When Zr3Mn3Ge2Si(10-10) surface [P-62m, hexagonal] (11.3 Å film) is calculated with HSEsol (remark: doubtful: it includes the strain energy of another functional's geometry), the surface energy is 2.4 J/m².